Simulation summary

[PBE] SnAlInGeO6 (R3): E_f = -1.7 eV per atom